Computed values

When the calcium-niobium pair (Ca_Hf–Nb_Hf) in baddeleyite-type HfO2 (minimum-energy configuration at every charge state) is calculated with DD-r2SCAN (remark: the pair may not be bound; the supercell may bias an open shell's anisotropy; not checked against measurements), the strain derivative of the defect formation energy, dE_f/dε, for biaxial tension in the (001) plane, q = -3, E_F at the VBM is -279 meV/% and the strain derivative of the defect formation energy under uniaxial tension along [100], charge state -3, Fermi level at the VBM is -203 meV/%.

When the magnesium-silicon pair (Mg_Al–Si_Al) in θ-Al2O3 (C2/m, No. 12) (minimum-energy configuration at every charge state) is calculated with DD-r2SCAN (remark: the supercell may bias an open shell's anisotropy; not checked against measurements), the strain derivative of the defect formation energy, dE_f/dε, for biaxial tension in the (001) plane, q = +1, E_F at the VBM is -112 meV/% and the strain derivative of the defect formation energy under uniaxial tension along [100], charge state +1, Fermi level at the VBM is -37 meV/%.